Q: What does r²SCAN+rVV10 give for Ni5GeTe2 (I4/mmm, #139)?
A: The Ni 3d partial density of states at the Fermi level per eV per Ni atom is 0.53, the Ge 4s partial density of states at the Fermi level per eV per Ge atom is 0.006, the Ge 4p partial density of states at the Fermi level per eV per Ge atom is 0.22, the Te 5s partial density of states at the Fermi level per eV per Te atom is 0.004 and the Te 5p partial density of states at the Fermi level per eV per Te atom is 0.42.

Task: estimate the r2SCAN result for Fe2MnY2 (Pmmn, #59).
Answer: DOS(E_F) 0.71 per eV per atom